DFT results

reaction Ru(cod)(CO)3* + O* → Ru(cod)(CO)2* + CO2* on Ru(0001), cod: 1,5-cyclooctadiene / harmonic transition-state theory on RPBE//rev-vdW-DF2 (remark: only an estimate, as no saddle converged) / log10 of the backward rate constant in s⁻¹ (300 °C, per site at unit coverages): 4.2
bond scission in Ta(NH2)F5* to give TaF5* and NH2* on the N-terminated ε-TaN(10-11) slab / harmonic transition-state theory on rev-vdW-DF2 (remark: this method missed its lab check on barriers; the barrier may be far too high, as the path may not begin at the reactant's lowest pose) / log10 of the backward rate constant in s⁻¹ (300 °C, per site at unit coverages): -5.5
the reaction SiI(CH3)3* → SiI(CH3)2* + CH3* on Cu(111) / harmonic transition-state theory on RPBE//rev-vdW-DF2 (remark: an adsorbate has partly split; only an estimate, as no saddle converged) / log10 of the backward rate constant in s⁻¹ (300 °C, per site at unit coverages): 5.4
formation of Al(CH3CH(CH2)CH3)3Cl* and Ta(CH3)3Cl* from Al(CH3CH(CH2)CH3)3* and Ta(CH3)3Cl2* on the Al termination of Al3Ta(110) / harmonic transition-state theory on rev-vdW-DF2 (remark: this method missed its lab check on barriers) / log10 of the backward rate constant in s⁻¹ (300 °C, per site at unit coverages): -1.8
the reaction MoO(NH2)Cl4* + H* → MoO(NH2)Cl3* + HCl* on Mo/N-terminated β-Mo2N(001) / harmonic transition-state theory on r2SCAN+rVV10//rev-vdW-DF2 (remark: the same calculation in rev-vdW-DF2 missed its lab check on barriers; a much lower path may exist; only an estimate, as no saddle converged) / log10 of the backward rate constant in s⁻¹ (300 °C, per site at unit coverages): -2.7
cyclo[CH(SiI3)CHCHCHCH](ad) → C5H5(ad) + SiI3(ad) reaction on the Si termination of TiSi(210) (unit cell with b < c < a) / harmonic transition-state theory on optB88-vdW//rev-vdW-DF2 (remark: the same calculation in rev-vdW-DF2 missed its lab check on barriers; an adsorbate has partly split; close to its periodic image, so may depend on the cell's size; a lower minimum than the products' lies just after the saddle) / log10 of the backward rate constant in s⁻¹ (300 °C, per site at unit coverages): -3.9
the reaction Mo(C2H5)Cl4* + H* → MoCl4* + C2H6* on Mo(110) / harmonic transition-state theory on rev-vdW-DF2 (remark: this method missed its lab check on barriers; only an estimate, as no saddle converged; a reactant or product has no intact minimum; further bonds break past the saddle) / log10 of the backward rate constant in s⁻¹ (300 °C, per site at unit coverages): -3.9
the reaction SiCl4* → SiCl3* + Cl* on Si-terminated tetragonal MoSi2(112) precovered with 7.3 N per nm², 1.24 nm² cell / harmonic transition-state theory on r2SCAN+rVV10//rev-vdW-DF2 (remark: the same calculation in rev-vdW-DF2 missed its lab check on clean surfaces' barriers; the surface itself rearranges; the layer rearranges into a lower form than its reference; the layer has a lower arrangement that the search missed; may include a further rebuilding of the surface) / log10 of the backward rate constant in s⁻¹ (300 °C, per site at unit coverages): -3.4
reaction Al(CH3CH(CH2)CH3)2(CH2CHCH2)* → Al(CH3CH(CH2)CH3)(CH2CHCH2)* + CH3CH(CH2)CH3* on Al/Rh-terminated RhAl(110) / harmonic transition-state theory on RPBE//rev-vdW-DF2 (remark: no saddle was found on the path) / log10 of the backward rate constant in s⁻¹ (300 °C, per site at unit coverages): 9.3 / log10 of the reaction probability per collision from the gas (300 °C): -1.6
the reaction WOCl2* → WCl2* + O* on Si-terminated tetragonal WSi2(112) / harmonic transition-state theory on optB88-vdW//rev-vdW-DF2 (remark: the same calculation in rev-vdW-DF2 missed its lab check on barriers; the surface itself rearranges) / log10 of the backward rate constant in s⁻¹ (300 °C, per site at unit coverages): 2.1
reaction Al(C2H5)2(Cp)* → Al(C2H5)(Cp)* + C2H5* on Al-terminated θ-CuAl2(001) / harmonic transition-state theory on rev-vdW-DF2 (remark: this method missed its lab check on barriers; a bond is so stretched that an adsorbate may be little more than its pieces) / log10 of the backward rate constant in s⁻¹ (300 °C, per site at unit coverages): 6.8
the reaction NO* → N* + O* on Si-terminated NiSi2(111) / harmonic transition-state theory on RPBE//rev-vdW-DF2 / log10 of the backward rate constant in s⁻¹ (300 °C, per site at unit coverages): -2.4